First-principles data

Fe3Al2Ge (P63/mmc), (10-10) surface, 4.2 Å film by hybrid DFT (HSE06) (remark: doubtful: it includes the strain energy of another functional's geometry) => surface formation energy 1.5 J/m2
orthorhombic Ti5Co6Ni(001) surface (Immm), 17.8-Å-thick slab by DFT (r2SCAN) => surface formation energy 2.4 J/m2
orthorhombic Ti3Se(010) surface (Cmcm), 4.7-Å-thick slab by MACE-MPA-0 (machine-learned potential) => surface formation energy 1.5 J/m2
hexagonal TiAgIn(11-20) surface (P63/mmc), 9.3-Å-thick slab by r²SCAN+D3(BJ) => surface formation energy 1.5 J/m2
tetragonal Y2PdAg(110) surface (P4/mmm), 5.0-Å-thick slab by PET-MAD-S 1.6 (machine-learned potential) => surface formation energy 1.0 J/m2
orthorhombic La2Rh2Ga(110) surface (Cmce), 10.1-Å-thick slab by r²SCAN+SOC (remark: doubtful: it includes the strain energy of another functional's geometry) => surface formation energy 1.1 J/m2
orthorhombic MoRu3Ni2(010) surface (Amm2), 8.0-Å-thick slab by PET-OMat-S (machine-learned potential) => surface formation energy 2.6 J/m2
tetragonal Cd3Zn2S3Te2(100) surface (I-4m2), 8.4-Å-thick slab by hybrid DFT (HSE06) => surface formation energy 0.3 J/m2
hexagonal Nb4AuSiC2(11-20) surface (P-6m2), 4.8-Å-thick slab by MACE-MPA-0 (machine-learned potential) => surface formation energy 2.1 J/m2
tetragonal WRh2(101) surface (I41/amd), 7.6-Å-thick slab by DFT (PBEsol) => surface formation energy 3.4 J/m2
monoclinic Au3Cu2(001) surface (C2/m), 8.9-Å-thick slab by DFT (PBEsol) => surface formation energy 1.3 J/m2 [experiment: Cu0.4Au0.6 (alloy): mean surface energy 0.91 J/m² (1123 K)]
trigonal VWAl(11-20) surface (P3m1), 10.8-Å-thick slab by DFT (r2SCAN) => surface formation energy 2.7 J/m2
tetragonal Hf2CrIn(110) surface (P4/mmm), 9.2-Å-thick slab by DFT (PBEsol) => surface formation energy 2.0 J/m2
orthorhombic Ga2NP(110) surface (Pmc21), 9.1-Å-thick slab by r²SCAN+D3(BJ)-ATM => surface formation energy 0.9 J/m2
L12 Pt3Ag(311) surface (Pm-3m), 5.9-Å-thick slab by EAM (force field) => surface formation energy 2.1 J/m2
monoclinic Sc5GeSe5(100) surface (C2/m), 17.1-Å-thick slab by hybrid DFT (HSE06) (remark: doubtful: it includes the strain energy of another functional's geometry) => surface formation energy 1.3 J/m2